Simulation summary

Crystal  System  Theory  Remark  Result
BaSnO₃/LaLuO₃ heterojunction, coherently strained to (001)-oriented BaSnO₃  -  a dielectric-dependent hybrid + SOC  -  valence band discontinuity ΔEv (positive if higher in BaSnO₃) -0.879 eV; theoretical band gap of BaSnO₃ 3.031 eV; theoretical band gap of LaLuO₃ 6.608 eV
Pm-3m LaSn3(100) on R-3c Cr2O3(10-11)  -  r2SCAN+rVV10  this method failed a lab check: work of separation  ideal work of separation (W_sep) 2.26 J/m²
Ti4P3 on β-Ga2O3(001)  -  DFT-r2SCAN  -  interfacial energy γ -1.18 J/m²
Fm-3m CoSi2(110) on Pnma YCrO3(100)  -  r2SCAN+rVV10 with HSE06 band edges  this method failed a lab check: a barrier's change between two metals on one substrate  n-SBH 1.48 eV; p-SBH 2.96 eV
Si₀.₅Ge₀.₅ on (001) Si with C substitution for either Ge or Si at the interface  0.84×10¹⁴ per cm²  DFT-r2SCAN  the alloy is an ordered stand-in  energy of segregation from the silicon interior to the interface -0.05 eV; segregation energy from bulk Si₀.₅Ge₀.₅ -0.18 eV; change in the band discontinuities (Si₀.₅Ge₀.₅ minus silicon) 0.00 eV
PbSe (100)/Sr₃Ti₂O₇ (001) interface  -  r2SCAN+rVV10  -  ideal work of separation (W_sep) 0.54 J/m²; shortest interatomic distance across the interface 2.27 angstrom; interface dipole 1.38 eV
ML WS₂/B₀.₈Al₀.₂O₁.₅ interface  -  r2SCAN with hybrid band edges  a learned potential made the glass; this method failed its lab check  conduction band offset (B₀.₈Al₀.₂O₁.₅ relative to WS₂) 3.099 eV; valence band offset (barrier for holes) 4.127 eV
Gd₂O₃ (110)/LiTaO₃ (112̄0) interface  -  r2SCAN+rVV10  -  ideal work of separation (W_sep) 2.10 J/m²; shortest interatomic distance across the interface 1.91 angstrom